Simulation summary

| Compound | Case | Method | Unit cell dimension a [Å] | c lattice constant [Å] | Density [g/cm^3] | Average nearest-neighbor distance ⟨dNN⟩ [Å] | Minimum first-shell coordination distance d_min of Ba [Å] | Longest Ba bond length in the first coordination shell [Å] | observed |
|---|---|---|---|---|---|---|---|---|---|
| paraelectric BaAl2O4 | -1.5% uniaxial strain along [1-100] | hybrid DFT (HSE06) | 5.157 | 8.903 | 4.092 | 1.906 | 2.873 | 3.007 | unstrained BaAl2O4 (H2_8, P6322): a = 5.22, c = 8.78 Å; unstrained BaAl2O4 (P63): density 3.99 g/cm³ |